Sc3In3HfSe8 (R-3m) was studied in r2SCAN+rVV10, where its mean phonon frequency equals 130 cm-1, its Debye temperature of the mean phonon frequency equals 248 K, its widest phonon gap equals 0 cm-1, its zero point energy equals 24.1 meV/atom and its isochoric specific heat at 298 K equals 0.279 J/(g K).
Within r2SCAN meta-GGA, ytterbium oxysulfide (Yb₂O₂S) (P-3m1, No. 164) is found to have a mean phonon frequency of 265 cm-1, a Debye temperature of the mean phonon frequency of 508 K, a widest phonon gap of 50 cm-1, a zero point energy of 49.2 meV/atom and an isochoric specific heat at 298 K of 0.259 J/(g K).
Within r2SCAN meta-GGA, Eu₂BN₂Br (R-3m, No. 166) is found to have a mean phonon frequency of 335 cm-1, a Debye temperature of the mean phonon frequency of 642 K, a widest phonon gap of 641 cm-1, a zero point energy of 62.3 meV/atom and an isochoric specific heat at 298 K of 0.284 J/(g K).
Within r2SCAN meta-GGA, SrAg₂O₄ (I4₁/a, No. 88) is found to have a mean phonon frequency (Ag) of 202 cm-1, a mean phonon frequency (Sr) of 136 cm-1 and a mean phonon frequency (O) of 422 cm-1.
Within r2SCAN meta-GGA, WFeSi (F-43m) is found to have a mean phonon frequency of 273 cm-1, a Debye temperature of the mean phonon frequency of 523 K, a widest phonon gap of 56 cm-1, a zero point energy of 50.7 meV/atom and an isochoric specific heat at 298 K of 0.239 J/(g K).
Within r2SCAN meta-GGA, FeSi-type osmium monosilicide (P2₁3, No. 198) is found to have a mean phonon frequency (Os) of 161 cm-1 and a mean phonon frequency (Si) of 358 cm-1.
Within r2SCAN+rVV10, Cd₅Se₄S (P3m1, No. 156) is found to have a mean phonon frequency (Cd) of 100 cm-1, a mean phonon frequency (Se) of 148 cm-1 and a mean phonon frequency (S) of 235 cm-1.
Within r2SCAN+U, NiSnF₆ (R-3, No. 148) is found to have a mean phonon frequency (Ni) of 233 cm-1, a mean phonon frequency (Sn) of 223 cm-1 and a mean phonon frequency (F) of 316 cm-1.
gamma-lithium beryllium silicate was studied in r2SCAN meta-GGA, where its mean phonon frequency (Li) equals 426 cm-1, its mean phonon frequency (Be) equals 661 cm-1, its mean phonon frequency (Si) equals 599 cm-1 and its mean phonon frequency (O) equals 519 cm-1.
Within r2SCAN+rVV10, ytterbium oxybromide (YbOBr) (P4/nmm, No. 129) is found to have a mean phonon frequency of 228 cm-1, a Debye temperature of the mean phonon frequency of 437 K, a widest phonon gap of 165 cm-1, a zero point energy of 42.3 meV/atom and an isochoric specific heat at 298 K of 0.243 J/(g K).
Ca₂InRhO₆ (P2₁/c, No. 14) was studied in r2SCAN meta-GGA, where its mean phonon frequency (Ca) equals 206 cm-1, its mean phonon frequency (In) equals 172 cm-1, its mean phonon frequency (Rh) equals 264 cm-1 and its mean phonon frequency (O) equals 397 cm-1.